Calculated properties

PBEsol on HSE06 geometries predicts that the Sn_Hf–Zr_Hf complex in monoclinic hafnia (P21/c, monoclinic) (charge -1, spin 1/2, about C1 symmetry, nucleus: O with 3 Hf at 2.11 to 2.20 Å and 1 Sn at 2.36 Å, 2.36 Å from the atom with the most spin) (remark: this charge is never the stable one) has an isotropic ¹⁷O hyperfine coupling a of -40.6 MHz, an axial ¹⁷O hyperfine coupling b (A∥ = a + 2b) of -6.61 MHz, a quadrupole coupling eQVzz/h of ¹⁷O of -0.92 MHz and a net spin on the atom (in its Voronoi cell) of 0.059 electrons.

PBEsol on HSE06 geometries predicts that the Hf_Al–Y_Al complex in α-aluminum oxide (R-3c, rhombohedral) (charge 0, spin 1/2, about C3 symmetry, nucleus: O with 4 Al at 1.86 to 1.99 Å, 3.42 Å from the atom with the most spin, mean of 3 alike) has an isotropic ¹⁷O hyperfine coupling a of -4.07 MHz, an axial ¹⁷O hyperfine coupling b (A∥ = a + 2b) of -0.42 MHz, a quadrupole coupling eQVzz/h of ¹⁷O of 2.09 MHz and a net spin on the atom (in its Voronoi cell) of 0.008 electrons.